## Zn2MgO3 (Imm2, no. 44), -0.8% biaxial strain in the (001) plane
DFT-PBEsol results
volume: 11.8 Å³ per atom

## HfLi8O6 (R-3, no. 148), +0.8% biaxial strain in the (0001) plane
DFT-PBEsol results
volume: 8.9 Å³ per atom

## Al4Fe2Be5 (C2/m, no. 12), -2.4% biaxial strain in the (001) plane
DFT-PBE results
volume: 10.9 Å³ per atom

## Ga5In2As7 (P1, no. 1), -2.4% biaxial strain in the (100) plane
DFT-PBE results
remark: doubtful: it relaxed to a cell whose proportions differ from the given one's by over 8%
volume: 24.5 Å³ per atom